[r²SCAN+U and HSE06] K2CrOF5 (space group Cmcm): highest polar longitudinal frequency = 1019 cm-1
[r²SCAN+SOC] Ti2FeNiSb2 (space group R3m) (remark: The undoped crystal's own electrons and holes change the coefficient by 10 μV/K or more up to 10¹⁹ per cm³ at 900 K, and the second set's often at heavier doping and lower temperature too. Those values hang on the gap, and on giving electrons and holes the same relaxation time. HSE06 gives these bands a gap of 1.50 eV): undoped Seebeck coefficient (a, 600 K) = 292 μV/K, undoped Seebeck coefficient (a, 900 K) = 176 μV/K, undoped Seebeck coefficient (c, 600 K) = 260 μV/K, undoped Seebeck coefficient (c, 900 K) = 171 μV/K